Simulation summary

1. Mo3Al (Pm-3n), (111) surface, outer planes as cut: Al/Mo3/Al/Mo3 at depths of 0.0/0.7/1.4/2.1 Å: rev-vdW-DF2 (remark: not checked against measurements) specific surface energy (at mid-range chemical potentials) 3.16 J m⁻², specific surface energy (Al-poor limit) 3.21 J m⁻², specific surface energy (Al-rich limit) 3.11 J m⁻²